Computed values

cubic NiAl (Pm3̄m, cubic), atomic carbon adsorbed on the (110) surface, unreconstructed vicinal (5 4 1̄) surface, step along [11̄1], 10.5 Å terraces, one C per 9.9 Å of step, C at mid-terrace bonded to 2 terrace Ni and 2 terrace Al by DFT-PBEsol (remark: converged only to about 0.04 eV) → change in the work function from the clean surface's -0.01 eV